| Formula | Symmetry | System | Method | d_min(Rh–Rh) [Å] | Minimum Rh–Mo nearest-neighbor distance [Å] | d_min(Mo–Mo) [Å] |
|---|---|---|---|---|---|---|
| Mo | Im-3m, no. 229 | random distribution of Rh on the Mo sublattice, concentration of 3.0 per 100 host sites | PBEsol | 2.86 | 2.64 | 2.61 |